Computed values

[PBEsol ΔSCF on r²SCAN+rVV10 geometries] bare NiAl(110), surface Ni atom (bonded to 6 Al and 4 Ni, and to O of the adsorbate; 0.1 Å below the adsorbate-free surface's top heavy atom) beside adsorbed atomic O, coverage 1.08 per nm² (remark: its lab check passed, but had no case like this): core-level Ni 2p3/2 binding energy (from the Fermi level, calibrated to one measured line) = 852.44 eV, core-level Ni 2p3/2 binding-energy shift (relative to the substrate's own line) = -0.43 eV
[RPBE ΔSCF on r²SCAN+rVV10 geometries] clean NiSi(010) (Pnma setting, b the shortest axis), surface Ni atom (bonded to 4 Si, and to Cl of the adsorbate; 0.2 Å above the adsorbate-free surface's top heavy atom) beside reacted SiMeCl3 (split into CH3Cl2Si (on Ni and Si) and Cl (on Si)), θ = 0.89 nm⁻² (remark: its lab check passed, but had no case like this; the thin slab distorts; the surface is metastable, as it has a lower form; its calibration, in a metal, may not carry over; other products may be lower): core-level Ni 2p3/2 binding energy (from the Fermi level, calibrated to one measured line) = 852.81 eV